First-principles data

r²SCAN with HSE06 band edges run on BaAl2O4 (P6322), O vacancy, site 2c at 1/3 2/3 0.25 (remark: further charges may be stable; The perfect crystal gains by a distortion that a defect or a carrier set off in another calculation, so it is probably unstable at 0 K, and these numbers are for the undistorted form) finished: ε(2+/+) − E_v = 2.71 eV, E_c − ε(2+/+) = 2.90 eV, ε(+/0) − E_v = 3.24 eV, E_c − ε(+/0) = 2.37 eV